Computed values

## CoAlSi in Pnma, (011) surface, no spin
DFT-r2SCAN results
surface energy σ: 1.63 J m⁻²

## V₃InHg₂Ag₂O₁₂ in #9
DFT-r2SCAN results
mass per unit volume: 6.43 g/cm^3
energy above the convex hull of competing phases: 10 meV/atom
atomization energy per atom: 4.54 eV/atom

## Cs7AsTe2 in P2/m
DFT-HSE06 results
calculated smallest direct gap: 0.90 eV
calculated fundamental gap including spin–orbit effects: 0.88 eV

## zirconium indium nitride (Zr₃InN) in #63
DFT-r2SCAN results
magnetization M: 0.00 μB per atom

## In₃₁CmO₄₈ in #148
DFT-r2SCAN results
V/N: 13.2 Å³ per atom

## intermetallic ZrNbGa₄ in #12
DFT-r2SCAN results
bulk modulus K: 122 GPa

## calcium tin arsenide (Ca₅Sn₂As₆) in #12
DFT-r2SCAN results
V/N: 28.2 Å³ per atom

## TlZnScSe3 in Cmcm
DFT-HSE06 results
formation energy per atom: -1.21 eV/atom